Simulation summary

crystal  system  theory  shortest W-Ni distance [Å]  shortest W-Al distance [Å]  expansion normal to the boundary, relative to the clean one [Å]
symmetric Σ5 [001] tilt grain boundary on the (310) plane of CsCl-type NiAl containing W in place of Al  solute coverage of 1.29 nm⁻²  r2SCAN meta-GGA  2.42  2.82  0.01